PBEsol on HSE06 geometries predicts that Ca on Hf's site next to a vacancy of O in monoclinic HfO2 (P21/c) (charge -1, spin 1/2, on the O site with 3 Hf at a mean 2.08 Å, about C1 symmetry, nucleus: Hf with 7 O at 2.04 to 2.25 Å, 3.38 Å from the atom with the most spin) has a net spin on the atom (in its Voronoi cell) of 0.008 electrons.
hybrid DFT (HSE06) gives N$_\text{O}$–V$_\text{O}$ in ordered Hf$_{0.5}$Zr$_{0.5}$O$_{2}$ (Pc, monoclinic) (polar orthorhombic phase, Hf and Zr in alternate (001) planes, charge 0, spin 1/2, on the O site with 1 Hf and 2 Zr at a mean 2.11 Å and the O site with 2 Hf and 2 Zr at a mean 2.19 Å, about C1 symmetry, nucleus: Hf with 6 O at 2.06 to 2.27 Å and 1 N at 2.15 Å, 6.39 Å from the atom with the most spin) a net spin on the atom (in its Voronoi cell) of 0.009 electrons, a net s spin on the atom (in its PAW sphere) of 0.001 electrons, a net p spin on the atom (in its PAW sphere) of 0.001 electrons and a net d spin on the atom (in its PAW sphere) of 0.008 electrons.
DD-PBE0 on HSE06 geometries predicts that Cl$_\text{O}$–V$_\text{O}$ in monoclinic ZrO$_{2}$ (charge +2, spin 1/2, on the O site with 3 Zr at a mean 2.09 Å and the O site with 3 Zr at a mean 2.09 Å, about C1 symmetry, nucleus: Zr with 5 O at 2.02 to 2.14 Å and 1 Cl at 2.43 Å, 3.61 Å from the atom with the most spin) has a net spin on the atom (in its Voronoi cell) of 0.143 electrons.
DD-PBE0 on HSE06 geometries gives F on O's site next to a vacancy of La in hexagonal La2O3 (P-3m1) (charge -3, spin 1/2, on the O site with 4 La at a mean 2.39 Å, about Cs symmetry, nucleus: La with 7 O at 2.35 to 2.80 Å, 3.76 Å from the atom with the most spin, mean of 2 alike) a net spin on the atom (in its Voronoi cell) of 0.063 electrons.
DD-PBE0 on HSE06 geometries gives Ti$_\text{i}$ in diamond cubic Si (Fd$\bar{3}$m, cubic) (charge 0, spin 1, about C3v symmetry, nucleus: Si with 4 Si at 2.36 Å, 5.96 Å from the atom with the most spin, mean of 3 alike) (remark: the ground state is unsure) a net spin on the atom (in its Voronoi cell) of 0.001 electrons.
hybrid DFT (HSE06) gives C$_\text{Si}$–Mg$_\text{Si}$ in 4H-SiC (4H polytype, charge 0, spin 1, on the hexagonal site of Si and the quasi-cubic site of Si, about C1 symmetry, nucleus: Si with 4 C at 1.85 to 1.88 Å, 1.85 Å from the atom with the most spin) (remark: the ground state is unsure) a net spin on the atom (in its Voronoi cell) of 0.015 electrons, a net s spin on the atom (in its PAW sphere) of -0.006 electrons, a net p spin on the atom (in its PAW sphere) of -0.015 electrons and a net d spin on the atom (in its PAW sphere) of 0.022 electrons.
r²SCAN on HSE06 geometries gives Si$_\text{Ga}$–Si$_\text{Ga}$ in zinc-blende GaP (charge +1, spin 1/2, about C2v symmetry, nucleus: Ga with 4 P at 2.36 to 2.37 Å, 6.69 Å from the atom with the most spin, mean of 2 alike) a net spin on the atom (in its Voronoi cell) of 0.001 electrons.
r²SCAN on HSE06 geometries gives N$_\text{C}$–Sn$_\text{C}$ in C (Fd$\bar{3}$m, cubic) (charge 0, spin 1/2, about Cs symmetry, nucleus: C with 4 C at 1.49 to 1.56 Å, 1.49 Å from the atom with the most spin, mean of 2 alike) a net spin on the atom (in its Voronoi cell) of -0.003 electrons.
hybrid DFT (HSE06) predicts that Cd$_\text{Sn}$ in rutile SnO$_{2}$ (P4$_{2}$/mnm, tetragonal) (charge +1, spin 3/2, about C1 symmetry, nucleus: Sn with 6 O at 2.05 to 2.07 Å, 3.77 Å from the atom with the most spin, mean of 2 alike) has a net spin on the atom (in its Voronoi cell) of -0.002 electrons, a net s spin on the atom (in its PAW sphere) of -0.003 electrons, a net p spin on the atom (in its PAW sphere) of -0.002 electrons, a net d spin on the atom (in its PAW sphere) of 0.004 electrons and a net f spin on the atom (in its PAW sphere) of 0.001 electrons.
hybrid DFT (HSE06) predicts that Ir$_\text{i}$ in α-Al$_{2}$O$_{3}$ (R$\bar{3}$c, rhombohedral) (charge -2, spin 1/2, about C1 symmetry, nucleus: Ir with 4 Al at 2.21 to 2.53 Å and 4 O at 2.28 to 2.51 Å, part of the defect and with the most spin) (remark: a lower, rearranged state exists) has a net spin on the atom (in its Voronoi cell) of 0.662 electrons, a net s spin on the atom (in its PAW sphere) of 0.363 electrons, a net p spin on the atom (in its PAW sphere) of 0.003 electrons, a net d spin on the atom (in its PAW sphere) of 0.570 electrons and a net f spin on the atom (in its PAW sphere) of 0.001 electrons.
r²SCAN on HSE06 geometries gives Hf$_\text{Si}$–Hf$_\text{Si}$ in alpha-quartz SiO$_{2}$ (P3$_{2}$21, trigonal) (charge -1, spin 1/2, about C1 symmetry, nucleus: Hf with 4 O at 1.95 to 1.98 Å, part of the defect and with the most spin) a net spin on the atom (in its Voronoi cell) of 0.388 electrons.
DD-PBE0 on HSE06 geometries gives C$_\text{Ge}$–N$_\text{Ge}$ in alpha-Ge (at the measured lattice, charge -2, spin 1/2, about C1 symmetry, nucleus: Ge with 4 Ge at 2.45 to 2.48 Å, 4.32 Å from the atom with the most spin) (remark: probably depends on the cell's size) a net spin on the atom (in its Voronoi cell) of 0.033 electrons.